Computed values

Vanadium substituting for Si in 4H-SiC [P6_3mc] (4H polytype, quasi-cubic (k) Si site, charge -1, 2 unpaired electrons, no free-carrier scattering, 1e20 defects/cm³, averaged over directions) was studied in PBEsol (partly with r²SCAN force constants) + T-matrix and Boltzmann transport (remark: the same calculation in r2SCAN missed its lab check on dopants that give free carriers; the defect's scattering is probably a little low; leaves out scattering by the defect's spin or reorientation; from a small supercell, whose images affect the defect strongly; sensitive to a small gap between the defect's levels), where its loss of lattice thermal conductivity (LTC) at 300 K equals 53 % and its 1/κ_defective − 1/κ_pristine at 300 K equals 2.7 m K/kW.